In5GaSb6 (indium gallium antimonide) (C222, #21), +2% isotropic strain within the (010) plane by r2SCAN -> longest distance from Sb to its first shell of neighbours 2.868 Å, strain normal to the (010) plane -2.059 %